Simulation summary

formula & case & functional & remark & nuclear quadrupole coupling constant for niobium-93 [MHz] & η$_Q$ \\
\hline
baddeleyite-type HfO$_2$ & Lu–Nb defect pair ($\mathrm{Lu_{Hf}}$–$\mathrm{Nb_{Hf}}$), charge +1, spin 1/2, about C1 symmetry, nucleus: Nb with 7 O at 1.89 to 2.25 Å, part of the defect, 3.7 Å from the atom with the most spin & HSE06 & not checked against measurements; the sign means little, as η is near 1 & -67.6 & 0.90 \\